DFT results

[r2SCAN] AgCoTe4 [P2/m], under an applied pressure of 1.5 GPa: mean density of states in a window of roughly ±0.2 eV centred on EF = 0.424 states/eV per atom
[PBEsol] Pt6TaV [Cmmm], (001) biaxial strain, ε = +1.6%: mean density of states in a window of roughly ±0.2 eV centred on EF = 0.624 states/eV per atom, spin polarisation of the electronic states near the Fermi level = 18.98 %, largest atomic spin magnetic moment = 0.737 μ_B, energy relative to the unstrained structure = 12.49 meV per atom, average in-plane normal stress (+ tensile, − compressive) = 8.126 GPa
[vdW-DF2] CN4Nb2Ta3 [P-6m2]: mean density of states in a window of roughly ±0.2 eV centred on EF = 0.297 states/eV per atom
[r2SCAN] Al3B2NAs4 [R3m]: mean density of states in a window of roughly ±0.2 eV centred on EF = 0.036 states/eV per atom